Calculated properties

formula & method & remark & valence offset (film less substrate) [eV] & conduction offset (film less substrate) [eV] \\
\hline
I-42d ZnGeAs2(100) on F-43m CuBr(100), fit 2 & HSE06 & not checked against measurements & -0.16 & -1.29 \\